Computed values

| Crystal | Space group | System | measured | Functional | Remark | Result |
|---|---|---|---|---|---|---|
| tetragonal Zr₂PbAsTe₂ | No. 115 | - | - | DFT (LDA) | - | lowest ω_opt(Γ) (< 0 if imaginary) 68.71 cm-1 |
| rhombohedral Cd₂HgBe₂Se₅ | No. 160 | on the lattice of Cd2HgBe2S5 | - | DFT (PBEsol) | - | lowest ω_opt(Γ) (< 0 if imaginary) -27.19 cm-1 |
| orthorhombic Rb₂GeClBr₃ | No. 71 | - | - | rev-vdW-DF2 | - | lowest ω_opt(Γ) (< 0 if imaginary) -43.70 cm-1 |
| orthorhombic ScBiO₄ | No. 65 | - | - | PET-OMAD-S (machine-learned potential) | - | lowest ω_opt(Γ) (< 0 if imaginary) 80.16 cm-1; average lattice thermal conductivity at room temperature 18.70 W m-1 K-1; average lattice thermal conductivity of the isotopically pure crystal at room temperature 18.71 W m-1 K-1 |
| orthorhombic W₂TiMoS₈ | No. 25 | - | - | rVV10 | - | lowest ω_opt(Γ) (< 0 if imaginary) 24.29 cm-1 |
| Sc2PdAu3 | P4mm | - | - | hybrid DFT (HSE06) | - | lowest ω_opt(Γ) (< 0 if imaginary) 68.61 cm-1 |
| Mg3BN3 | P4/mmm | +1.2% uniaxial strain along [110] | - | DFT (PBEsol) | - | lowest ω_opt(Γ) (< 0 if imaginary) 142.1 cm-1; average lattice thermal conductivity at room temperature 14.10 W m-1 K-1; in-plane (⊥ c) lattice thermal conductivity at room temperature 16.41 W m-1 K-1; lattice thermal conductivity parallel to c (300 K) 9.476 W m-1 K-1; average lattice thermal conductivity of the isotopically pure crystal at room temperature 14.45 W m-1 K-1 |
| L10 NiPd | - | - | - | HISS | doubtful: it relaxed to a cell whose proportions differ from the given one's by over 8% | lowest ω_opt(Γ) (< 0 if imaginary) 174.4 cm-1 |
| orthorhombic Sc₂TaAsO₈ | No. 65 | - | - | DFT (PBEsol) | - | lowest ω_opt(Γ) (< 0 if imaginary) -70.90 cm-1 |
| rhombohedral CdHgZn₂S₄ | No. 160 | -4.5% uniaxial strain along [11-20] | - | DFT (r2SCAN) | - | lowest ω_opt(Γ) (< 0 if imaginary) 22.65 cm-1 |
| beta-gallium(II) sulfide | - | +3% uniaxial strain along [11-20], other dimensions held | - | rVV10 | - | lowest ω_opt(Γ) (< 0 if imaginary) 21.48 cm-1 |
| MgAgZn2 | I-4m2 | - | - | DFT (PBEsol) | - | lowest ω_opt(Γ) (< 0 if imaginary) 105.0 cm-1; phonon contribution to the basal-plane electrical resistivity at room temperature 6.701 micro-ohm cm; phonon-limited resistivity along the c axis at room temperature 9.308 micro-ohm cm; λ_e-ph 0.344; electron mean free path at room temperature 15.58 nm |
| rhombohedral SnSiC₃ | No. 166 | on the lattice of GeSiC3 | - | r2SCAN+rVV10 | - | lowest ω_opt(Γ) (< 0 if imaginary) 64.32 cm-1 |
| rhombohedral ZrPtSi₂ | No. 166 | - | - | HSEsol | - | lowest ω_opt(Γ) (< 0 if imaginary) 137.1 cm-1 |
| tetragonal ordered Hf₀.₂₅Zr₀.₇₅C | No. 139 | - | - | DFT (r2SCAN) | - | lowest ω_opt(Γ) (< 0 if imaginary) 174.8 cm-1 |
| rhombohedral Mg₂Zn₅S₇ | No. 160 | - | - | hybrid DFT (HSE06) | - | lowest ω_opt(Γ) (< 0 if imaginary) 32.43 cm-1 |
| monoclinic Ag₂Ga₂SSe₃ | No. 5 | - | - | DFT (r2SCAN) | - | lowest ω_opt(Γ) (< 0 if imaginary) 24.48 cm-1 |
| cubic BaSrFe₂C₆ | No. 225 | - | - | DFT (PBEsol) | - | lowest ω_opt(Γ) (< 0 if imaginary) -215.6 cm-1 |
| rhombohedral RbInO₂ | No. 160 | - | - | DFT (PBEsol) | - | lowest ω_opt(Γ) (< 0 if imaginary) 75.11 cm-1; average high-frequency dielectric constant 4.110; direction-averaged n(0) 2.027; birefringence n_∥ − n_⊥ relative to the optic axis -0.108 |
| rhombohedral Al₃B₂P₄Sb | No. 160 | on the lattice of Al3B2As4Sb | - | MACE-MPA-0 (machine-learned potential) | - | lowest ω_opt(Γ) (< 0 if imaginary) 52.26 cm-1 |
| V2Se | P4/nmm | - | - | vdW-DF3-opt1 | - | lowest ω_opt(Γ) (< 0 if imaginary) 48.12 cm-1 |
| cubic Sr₂ScNbO₆ | No. 225 | - | - | MACE-MPA-0 (machine-learned potential) | - | lowest ω_opt(Γ) (< 0 if imaginary) -151.0 cm-1 |
| η-Ti₃N₂ | - | - | - | hybrid DFT (HSE06) | - | lowest ω_opt(Γ) (< 0 if imaginary) 119.6 cm-1 |
| K2NiF4-type Ca2SiO4 | I4/mmm | +1% biaxial strain in the (100) plane | - | BEEF-vdW | - | lowest ω_opt(Γ) (< 0 if imaginary) 182.9 cm-1 |
| cubic BeO (beryllia) | No. 223 | at 10 GPa | BeO (P63mc) at ambient pressure: thermal conductivity 2.1 W/(cm K) (ceramic, 98% BeO) | PET-OMat-S (machine-learned potential) | - | lowest ω_opt(Γ) (< 0 if imaginary) 322.9 cm-1; average lattice thermal conductivity at room temperature 72.91 W m-1 K-1; average lattice thermal conductivity of the isotopically pure crystal at room temperature 73.12 W m-1 K-1 |
| orthorhombic V₂CuRuNi₂Ga₂ | No. 21 | - | - | hybrid DFT (HSE06) | - | lowest ω_opt(Γ) (< 0 if imaginary) 84.76 cm-1 |
| orthorhombic Si₂CN₄ | No. 41 | +1% biaxial strain in the (001) plane | - | DFT (r2SCAN) | - | lowest ω_opt(Γ) (< 0 if imaginary) 117.9 cm-1; average high-frequency dielectric constant 3.351; direction-averaged n(0) 1.831 |
| rhombohedral CdZn₄S₃Te₂ | No. 160 | +0.75% biaxial strain in the (11-20) plane | - | hybrid DFT (HSE06) | - | lowest ω_opt(Γ) (< 0 if imaginary) 30.03 cm-1 |
| hexagonal LaPtP | No. 194 | - | - | DFT (PBEsol) | - | lowest ω_opt(Γ) (< 0 if imaginary) 39.91 cm-1; phonon contribution to the basal-plane electrical resistivity at room temperature 38.08 micro-ohm cm; phonon-limited resistivity along the c axis at room temperature 116.3 micro-ohm cm; λ_e-ph 0.286; electron mean free path at room temperature 6.547 nm |
| trigonal Cs₂HfF₆ (cesium hexafluorohafnate) | No. 164 | - | - | DFT (r2SCAN) | - | lowest ω_opt(Γ) (< 0 if imaginary) 58.46 cm-1; average lattice thermal conductivity at room temperature 0.850 W m-1 K-1; in-plane (⊥ c) lattice thermal conductivity at room temperature 0.867 W m-1 K-1; lattice thermal conductivity parallel to c (300 K) 0.815 W m-1 K-1; average lattice thermal conductivity of the isotopically pure crystal at room temperature 0.850 W m-1 K-1 |
| rhombohedral IrGe | No. 166 | - | - | PET-OMAD-S (machine-learned potential) | - | lowest ω_opt(Γ) (< 0 if imaginary) 88.62 cm-1 |
| c-zirconium(IV) nitride | - | -2% biaxial strain in the (001) plane | - | PET-OMat-S (machine-learned potential) | - | lowest ω_opt(Γ) (< 0 if imaginary) 125.4 cm-1 |